First-principles data

At the DFT (r2SCAN) level, the V_In (q = 0) defect (site 1 of 3) in In3NAsSb (space group Cm) (supercell size: 36 atoms) shows a density of states within about 0.4 eV of the Fermi level of 0.141 states/eV per atom.
According to DFT (r2SCAN), a neutral Ti vacancy in TiAl2 (space group I4/mmm) (27-atom cell, Ti-rich) has a formation energy of 2.03 eV.
According to AK13, the Nb_Hf defect in NaBiHf2O6 (space group C2/m) (1 of 6 replaced) has a net spin moment of the cell of 1 μB.
According to optPBE-vdW, Zr2Ti3N5 (space group Immm) has a density of states within about 0.4 eV of the Fermi level of 0.442 states/eV per atom.
At the WC level, the (100) face of BaGa3Al (space group I4mm) (slab thickness = 13.6 Å) (remark: doubtful: it includes the strain energy of another functional's geometry) shows a surface energy of 0.81 J/m2.
At the MACE-MPA-0 (machine-learned potential) level, SrRuIrSi2 (space group I-4m2) shows a shear modulus (Hill average) of 68.47 GPa, a Young's modulus (Hill average) of 163.6 GPa, an elastic constant C11 of 224.7 GPa, an elastic constant C12 of 91.59 GPa, an elastic constant C13 of 40.81 GPa and an elastic constant C33 of 98.11 GPa.
According to DFT (r2SCAN), the (010) face of TiSi2-type TiGe2 (slab thickness = 6.4 Å) has a density of states within about 0.2 eV of the Fermi level of 0.445 states/eV per atom.
At the DFT (r2SCAN) level, cubic TiAl3 shows a lattice constant a of 3.954 Å, a density of 3.461 g/cm³, a mean distance to the nearest neighbour of 2.796 Å and a shortest distance between two atoms of 2.796 Å. As measured, TiAl3 (Pm-3m) has a = 4.001 Å (metastable L1_2, AuCu3 type, made by mechanical alloying). As measured, TiAl3 (I4/mmm) has a density of 3.4 g/cm³.
At the hybrid DFT (HSE06) level, the V_Y (q = 0) defect (site 3 of 3) in Y5HfN6 (space group C2/m) (supercell size: 36 atoms) shows a density of states within about 0.4 eV of the Fermi level of 0.002 states/eV per atom.
According to GAM, δ-Al3Ni2 has a volume of 13.7 Å³/atom.
At the DFT (r2SCAN) level, the Ni_Rh defect in NaRhSe2 (space group R-3m) (1 of 7 replaced) shows a lattice constant a of 3.769 Å, a lattice constant c of 19.71 Å, a mean distance from the doped site to its 6 nearest neighbours of 2.502 Å and a change in volume per atom of -0.382 %.
At the hybrid DFT (HSE06) level, the As_P defect (site 8 of 8) in γ-MnP4 (1 of 32 replaced) (remark: doubtful: it includes the strain energy of another functional's geometry) shows a substitution energy of 0.72 eV.
At the TPSS level, BaSrSnBiO6 (space group F-43m) shows a volume of 15.4 Å³/atom.
At the DFT (LDA) level, the (100) face of ZrMnPt2 (space group I4/mmm) (slab thickness = 8.0 Å) shows a work function of 4.09 eV.
At the DFT (r2SCAN) level, Cs2Pt3Te4 (space group Fmmm) shows a lattice constant a of 7.035 Å, a lattice constant b of 12.19 Å and a lattice constant c of 14.57 Å.
At the DFT (r2SCAN) level, the (11-20) face of mitrofanovite Pt3Te4 (slab thickness = 10.0 Å) shows a density of states within about 0.2 eV of the Fermi level of 0.459 states/eV per atom.
According to DFT (PBEsol), the Ba_Sr defect in SrCa2YPt (space group P2/m) (1 of 6 replaced) has a substitution energy of 0.01 eV.
According to DFT (r2SCAN), the (100) surface of Ba6CaMg (space group I4/mmm) (12.7 Å film) has a work function of 2.39 eV.
According to mBEEF, MgSc2SnO6 (space group P-3m1) (remark: doubtful: it includes the strain energy of another functional's geometry) has a formation energy of -2.82 eV/atom.
According to DFT (r2SCAN), the (110) face of WIr2Ga (space group P4/mmm) (slab thickness = 4.0 Å) has a work function of 4.88 eV.
According to DFT (LDA), the V_Ni (q = 0) defect (site 4 of 4) in TiMoNi4Si9 (space group Cm) (45-atom supercell, referenced to the pure elements) (remark: doubtful: it includes the strain energy of another functional's geometry) has a formation energy of 2.38 eV.
According to DFT (LDA), an atomically thin sheet of 2H-WTe2 (2-layer stack) has an electron affinity of 3.95 eV.
According to hybrid DFT (HSE06), Y25Sb5Se18Cl2 (space group P1) (middle dopant pair) (remark: doubtful: it includes the strain energy of another functional's geometry) has an interaction energy of the pair (negative for attraction) of -0.058 eV.
At the DFT (PBEsol) level, the (010) surface of Zr5C4N (space group Immm) (7.0 Å film) shows a theoretical band gap of 0.00 eV.